First-principles data

MoCl5 adsorbed on a full inhibitor layer of pentanenitrile (bound by BuCN → C5H8N* + ½ H2; 2.8 per nm²) on bare TiN(100) surface (A = 1.78 nm² per cell) was studied in transition-state theory on optB88-vdW//r²SCAN+rVV10 (remark: not checked against measurements; with estimated vibrations), where its k_B T² d ln k_des/dT for molecular desorption at 400 °C equals 3.15 eV, its log10 of the molecular desorption rate constant in s⁻¹ at 250 °C equals -11.1, its log10 of the molecular desorption rate constant in s⁻¹ at 400 °C equals -4.3 and its log10 of the molecular desorption rate constant in s⁻¹ at 550 °C equals 0.0.
HfI4 adsorbed on a full inhibitor layer of (dimethylamino)trimethylsilane (bound by SiMe3(NMe2) + H* → SiC3H9* + C2H7N; 2.5 per nm²) on amorphous HfO2 with 6.7 OH per nm² (1.19 nm² cell) was studied in transition-state theory on r²SCAN+rVV10 (remark: not checked against measurements; one patch of a glass that a learned potential made; with estimated vibrations), where its k_B T² d ln k_des/dT for molecular desorption at 250 °C equals 0.98 eV, its log10 of the molecular desorption rate constant in s⁻¹ at 150 °C equals 6.9, its log10 of the molecular desorption rate constant in s⁻¹ at 250 °C equals 9.1 and its log10 of the molecular desorption rate constant in s⁻¹ at 350 °C equals 10.6.
Within transition-state theory on optB88-vdW//r²SCAN+rVV10, tricarbonyl(trimethylenemethane)ruthenium adsorbed on a full inhibitor layer of bis(dimethylamino)dimethylsilane (bound by SiMe2(NMe2)2 → SiC4H12N* + C2H6N*; 1.3 per nm²) on clean (001) surface of C54-TiSi₂ (A = 1.57 nm² per cell) (remark: not checked against measurements; the adsorbed molecule has taken so much charge that it has all but reacted; the slab has a lower form; with estimated vibrations) is found to have a k_B T² d ln k_des/dT for molecular desorption at 250 °C of 1.39 eV, a log10 of the molecular desorption rate constant in s⁻¹ at 150 °C of 2.7, a log10 of the molecular desorption rate constant in s⁻¹ at 250 °C of 5.9 and a log10 of the molecular desorption rate constant in s⁻¹ at 350 °C of 8.0.
Bis(ethylcyclopentadienyl)ruthenium adsorbed on a full inhibitor layer of 1,2,4-triazole (bound by triazole → C2H2N3* + ½ H2; 5.4 per nm²) on bare Cu(111) surface (A = 1.48 nm² per cell) was studied in transition-state theory on optB88-vdW//r²SCAN+rVV10 (remark: not checked against measurements; with estimated vibrations), where its k_B T² d ln k_des/dT for molecular desorption at 250 °C equals 0.97 eV, its log10 of the molecular desorption rate constant in s⁻¹ at 150 °C equals 6.6, its log10 of the molecular desorption rate constant in s⁻¹ at 250 °C equals 8.9 and its log10 of the molecular desorption rate constant in s⁻¹ at 350 °C equals 10.4.
Within transition-state theory on optB88-vdW//r²SCAN+rVV10, bis(ethylcyclopentadienyl)ruthenium adsorbed on a full inhibitor layer of (dimethylamino)trimethylsilane (bound by SiMe3(NMe2) → SiC3H9* + C2H6N*; 1.1 per nm²), less one molecule per cell, on Mo(110) with a (2×1) overlayer of 0.5 ML O in threefold hollow sites (A = 1.82 nm² per cell) (remark: not checked against measurements; with estimated vibrations) is found to have a k_B T² d ln k_des/dT for molecular desorption at 250 °C of 1.18 eV, a log10 of the molecular desorption rate constant in s⁻¹ at 150 °C of 4.2, a log10 of the molecular desorption rate constant in s⁻¹ at 250 °C of 6.9 and a log10 of the molecular desorption rate constant in s⁻¹ at 350 °C of 8.7.
Mo(CO)6 adsorbed on W(110) with a (2×1) overlayer of 0.5 ML O in threefold hollow sites (A = 1.13 nm² per cell) was studied in transition-state theory on optB88-vdW//r²SCAN+rVV10 (remark: not checked against measurements; a bond of the adsorbed molecule is much longer than in the gas), where its k_B T² d ln k_des/dT for molecular desorption at 250 °C equals 0.70 eV, its log10 of the molecular desorption rate constant in s⁻¹ at 150 °C equals 10.5 and its log10 of the molecular desorption rate constant in s⁻¹ at 250 °C equals 12.1.
Bis(acetylacetonato)dicarbonylruthenium adsorbed on OH-covered wurtzite CoO(0001) (5.7 bridging OH/nm²) as a model for the native oxide on Co (A = 1.40 nm² per cell) was studied in transition-state theory on rev-vdW-DF2//r²SCAN+rVV10 (remark: not checked against measurements; a lower, reacted state exists; this method nearly closes the oxide's gap), where its k_B T² d ln k_des/dT for molecular desorption at 250 °C equals 0.67 eV, its log10 of the molecular desorption rate constant in s⁻¹ at 150 °C equals 10.8 and its log10 of the molecular desorption rate constant in s⁻¹ at 250 °C equals 12.4.
Within transition-state theory on ωB97M-V//r²SCAN+rVV10, bis(ethylcyclopentadienyl)ruthenium adsorbed on a full inhibitor layer of (tert-butyl)(dimethylamino)dimethylsilane (bound by SiMe2(tBu)(NMe2) + H* → SiC6H15* + C2H7N; 2.1 per nm²) on OH-terminated amorphous SiO₂ (4.1 OH nm⁻²) (A = 1.45 nm² per cell) (remark: not checked against measurements; one patch of a glass that a learned potential made; the slab has a lower form; with estimated vibrations) is found to have a k_B T² d ln k_des/dT for molecular desorption at 250 °C of 0.83 eV, a log10 of the molecular desorption rate constant in s⁻¹ at 150 °C of 8.3, a log10 of the molecular desorption rate constant in s⁻¹ at 250 °C of 10.2 and a log10 of the molecular desorption rate constant in s⁻¹ at 350 °C of 11.5.
Within transition-state theory on optB88-vdW//r²SCAN+rVV10, H2 adsorbed on amorphous Al2O3 with 7.2 OH per nm², carrying the product of O-H* + Ru(C6H6)(chd) → O-Ru(C6H6)(chd·H)* (1.11 nm² cell) (remark: not checked against measurements; one patch of a glass that a learned potential made; the slab has a lower form) is found to have a k_B T² d ln k_des/dT for molecular desorption at 250 °C of 0.06 eV, a log10 of the molecular desorption rate constant in s⁻¹ at 150 °C of 12.4, a log10 of the molecular desorption rate constant in s⁻¹ at 250 °C of 12.6, a log10 of the molecular desorption rate constant in s⁻¹ at 350 °C of 12.7 and a log10 of the molecular desorption rate constant in s⁻¹ at 450 °C of 12.7.
Bis(cyclopentadienyl)dihydridomolybdenum adsorbed on a full inhibitor layer of acetic acid (bound by AcOH + NH2* → C2H3O2* + NH3; 4.3 per nm²), less one molecule per cell, on amorphous Si₃N₄ surface with 4.3 NH₂ nm⁻² and 4.3 NH nm⁻² (A = 1.16 nm² per cell) was studied in transition-state theory on r²SCAN+rVV10 (remark: not checked against measurements; one patch of a glass that a learned potential made; the slab has a lower form; with estimated vibrations), where its k_B T² d ln k_des/dT for molecular desorption at 250 °C equals 0.76 eV, its log10 of the pre-exponential factor for molecular desorption in s⁻¹ at 250 °C equals 17.0, its log10 of the molecular desorption rate constant in s⁻¹ at 150 °C equals 8.0, its log10 of the molecular desorption rate constant in s⁻¹ at 250 °C equals 9.7 and its log10 of the molecular desorption rate constant in s⁻¹ at 350 °C equals 10.9.
MoOCl4 adsorbed on Si0.5Ge0.5(100)-(2×1), with one H on each dimer atom (1.22 nm² cell) was studied in transition-state theory on HSE06-D3(BJ)//r²SCAN+rVV10 (remark: not checked against measurements; an electron probably moves on adsorption; its electronic state is in doubt; one random arrangement of the alloy), where its k_B T² d ln k_des/dT for molecular desorption at 250 °C equals 0.91 eV, its log10 of the molecular desorption rate constant in s⁻¹ at 150 °C equals 5.8, its log10 of the molecular desorption rate constant in s⁻¹ at 250 °C equals 7.9, its log10 of the molecular desorption rate constant in s⁻¹ at 350 °C equals 9.2 and its log10 of the molecular desorption rate constant in s⁻¹ at 450 °C equals 10.2.
Bis(ethylcyclopentadienyl)ruthenium adsorbed on a full inhibitor layer of (dimethylamino)dimethyl(octyl)silane (bound by SiMe2(nOct)(NMe2) → SiC12H28N* + ½ H2; 1.9 per nm²), less one molecule per cell, on bare Ru(0001) surface (A = 1.57 nm² per cell) was studied in transition-state theory on r²SCAN+rVV10 (remark: not checked against measurements; the reference layer relaxed to a lower form; with estimated vibrations), where its k_B T² d ln k_des/dT for molecular desorption at 250 °C equals 1.25 eV, its log10 of the pre-exponential factor for molecular desorption in s⁻¹ at 250 °C equals 18.2, its log10 of the molecular desorption rate constant in s⁻¹ at 150 °C equals 3.3, its log10 of the molecular desorption rate constant in s⁻¹ at 250 °C equals 6.2 and its log10 of the molecular desorption rate constant in s⁻¹ at 350 °C equals 8.1.